| crystal | symmetry | system | method | remark | WF [eV] | observed |
|---|---|---|---|---|---|---|
| CoFe | - | slab model of the (010) surface, around 8 Å thick, {110} surface in the parent cubic setting, substitutional Ru on the outermost Fe sites | GGA-PBE | - | 4.87 | - |
| MnNi | R-3m | (10-10)-oriented surface, 7.7 Å thick film | GGA-PBEsol | doubtful | 4.72 | - |
| As | Cmce | sheet, 3 layers | PBE+D3(BJ) | - | 4.29 | As (R-3m): work function = 3.75 eV (flagged relatively uncertain, photoemission) |
| HfSeTe | P3m1 | free-standing 2D crystal, 3-layer slab | PBE+D3(BJ) | doubtful | 4.74 | - |
| Al (aluminum) | - | slab model of the (110) surface, roughly 10 Å in thickness, outermost Al sites occupied by Cu | GGA-PBE | - | 4.25 | - |
| TaSe2 | - | sheet | r²SCAN | - | 4.79 | - |
| HfO4W | Cmmm | (010)-oriented surface, 3.5 Å thick film | r²SCAN | - | 4.79 | - |
| SSnTe | P3m1 | free-standing 2D crystal, 3-layer slab | r²SCAN | doubtful | 5.71 | - |
| ordered RuGe0.5Si0.5 | P21 | (001)-oriented surface, 4.8 Å thick film | rSCAN | - | 4.83 | - |
| BaPb3 | R-3m | (0001)-oriented surface, 14.2 Å thick film | GGA-PBE | - | 3.13 | - |
| ZrSnS2Se2 | - | sheet | r²SCAN | - | 6.22 | - |
| Heusler TiAlRu2 | Fm-3m | (110) surface, 6.4 Å film | r²SCAN | - | 4.62 | - |
| TaMo4 | - | (0001) film, about 14 Å thick ({111} on the underlying cubic axes), with Re for the outermost Mo | r²SCAN | - | 4.51 | - |
| rock-salt TiN | Fm-3m | (001) surface, 10.6 Å film | GGA-PBEsol | - | 3.03 | TiN (Fm-3m): work function = 4.5 eV (approximate value) |
| TaAs2 (tantalum diarsenide) | C2/m | (001)-oriented surface, 20.2 Å thick film | GGA-PBEsol | - | 5.01 | - |
| Sn | Fm-3m | (111) surface, 8.2 Å film | r²SCAN | - | 3.61 | Sn (β, I41/amd): work function = 4.5 eV (outgassed surface, photoelectric threshold) |
| CNTi2 | P4/mmm | (110)-oriented surface, 6.4 Å thick film | GGA-PBE | - | 3.45 | - |
| Ti2C | R-3m | (11-20) surface, 7.6 Å film | PBE+rVV10L | - | 3.23 | - |
| GeNiSi | F-43m | (110)-oriented surface, 9.9 Å thick film | AM05 | - | 4.59 | - |
| tetragonal chromium monoboride | I41/amd | (110)-oriented surface, 4.1 Å thick film | r²SCAN | - | 5.06 | CrB (Cmcm): work function = 3.03 eV (298 K) |
| ordered Ta0.5Nb0.5P | Cm | (010)-oriented surface, 8.4 Å thick film | r2SCAN+rVV10 | - | 4.82 | - |
| WTe2 (tungsten telluride) | - | antimony at the tungsten position (SbW) in a sheet, 1 out of 12 | GGA-PBE | - | 4.39 | - |
| BaNa9 | P-6m2 | (11-20) surface, 5.8 Å film | GGA-PBE | - | 2.66 | - |
| YSi2 | P6/mmm | (11-20) surface, 6.1 Å film | WC | - | 3.89 | YSi2 (phase not stated): work function = 3.26 eV |